Formula; Symmetry; Theory; Formation energy [eV per atom]; measured
tetragonal triuranium silicide; -; LAK; -0.3; formation enthalpy -22 kcal/mol (298 K)
beta-PbO2; P42/mnm; GGA-PBEsol; -0.9; formation enthalpy -276.65 kJ/mol (298 K)